First-principles data

We ran r2SCAN, of the electrons alone, at long wavelengths on SnWO4 in Pna21 and found that its Δn is 0.246 and its n is 2.526. When CsAg(SeO4)2 in C2/m is calculated with r²SCAN, the crystal density is 4.31 g/cm3, the energy above the convex hull of competing phases is 31 meV/atom and the crystal binding energy relative to isolated atoms is 3.39 eV atom⁻¹.